Simulation summary

MgZnO2 (P3m1) by mBJ → hole eff. mass (directional harmonic avg.) 1.496 m_0